First-principles data

Mg2Zn2S3Se (P3m1) | BLYP+D3 | hole mass (harmonic mean over directions) 0.626 m_e
NaMn7O12 (Im-3) | PBE+U | largest spin moment on one atom 3.970 μB
Pb2TeS (P4/mmm) | PBEsol | volume 29.9 Å³ per atom
CsW3O9 (P6/mmm), +0.5% uniaxial strain along [0001] | PBEsol | density of states within about 0.4 eV of the Fermi level 0.121 states/eV per atom | energy relative to the unstrained cell 0.517 meV/atom | uniaxial stress, positive in tension 2.743 GPa
GePd4Pt2Si2 (Amm2, orthorhombic), ε_[001] = -1.6%, uniaxial | SevenNet-l3i5 (machine-learned potential) | energy relative to the unstrained cell 0.895 meV/atom | uniaxial stress, positive in tension -1.196 GPa
FeH6K2Li (P4/mmm, tetragonal) | AM05 | density of states within about 0.2 eV of the Fermi level 0.538 states/eV per atom | spin polarisation near the Fermi level -81.03 % | largest spin moment on one atom 2.050 μB
LaYRu4Sb4 (C2/m) | PBE | volume 21.8 Å³ per atom
O4ScTa (P-4m2, tetragonal) | LDA | hole mass (harmonic mean over directions) 1.150 m_e
C2CrTi (R-3m, rhombohedral), +1.5% biaxial (11-20) strain at constant perpendicular cell length | PBEsol | mean distance to the nearest neighbour 2.072 Å | shortest distance from C to its first shell of neighbours 2.053 Å | longest distance from C to its first shell of neighbours 2.144 Å
molybdite (MoO3), +3.6% shear, axes [010] and [100] | rev-vdW-DF2 | mean distance to the nearest neighbour 1.767 Å | shortest distance from Mo to its first shell of neighbours 1.684 Å | longest distance from Mo to its first shell of neighbours 1.961 Å
HfZrGeO6 (P3m1) | MACE-MPA-0 (machine-learned potential) (remark: without LO-TO splitting) | highest zone-center phonon 584 cm⁻¹
Ag4Ge2Zr3 (P-62m, hexagonal), -3% biaxial (0001) strain at constant perpendicular cell length | rVV10 | density of states within about 0.2 eV of the Fermi level 0.416 states/eV per atom